First-principles data

•N≡Si2Ga dangling bond with an added F, near the interface of Si3N4 on polar-face Al0.25Ga0.75N, a-Si3N4, 1.1 Å from interface 1 on metal-polar Al0.25Ga0.75N(0001) / TASK (remark: one site in one model; one charge is only metastable; the glass itself may hold the carrier; a lower structure may be missing; a nearby site is lower; a lower state of another sort isn't counted; the carrier is trapped on other atoms nearby; the same calculation in HSE06 missed its lab check) / Fermi level position above the Al0.25Ga0.75N VBM where the stable charge state changes between +1 and 0 0.43 eV
interstitial O near the interface of SiO2 on the polar faces of Al0.25Ga0.75N, 0.5 Å into the amorphous SiO2 from interface 2, the N face, (000-1), of Al0.25Ga0.75N against SiO2, bonded to 1 Ga + 1 Si at charge +2, bonded to 1 Ga + 1 Si at charge -2 / HISS (remark: one site in one model; a metastable level in HSE06; the defect moves or rebonds away from this site; its depth differs with its charge; the same calculation in HSE06 missed its lab check) / Fermi level position above the Al0.25Ga0.75N VBM where the stable charge state changes between 0 and -1 3.93 eV
an Al vacancy near the interface of Al2O3 on Al0.25Ga0.75N(0001), 6.0 Å into the Al0.25Ga0.75N from interface 1, the Ga face, (0001), of Al0.25Ga0.75N against Al2O3, at a site bonded to 4 N / HSE06 (remark: one site in one model; this method missed its lab check) / Fermi level position above the Al0.25Ga0.75N VBM where the stable charge state changes between 0 and -1 1.57 eV / E_C − E_t (0/-1, Al0.25Ga0.75N) 2.15 eV / (0/-1) charge transition level above the VBM of amorphous Al2O3 1.77 eV / thermodynamic transition level (0/-1), energy below the conduction band minimum of amorphous Al2O3 3.67 eV / Fermi level position above the Al0.25Ga0.75N VBM where the stable charge state changes between -1 and -2 2.04 eV / E_C − E_t (-1/-2, Al0.25Ga0.75N) 1.67 eV